Computed values

crystal & symmetry & method & average of the 12 shortest interatomic distances from the Cr site [Å] \\
\hline
CrMnB8 & P2/m & DFT-r2SCAN & 2.162 \\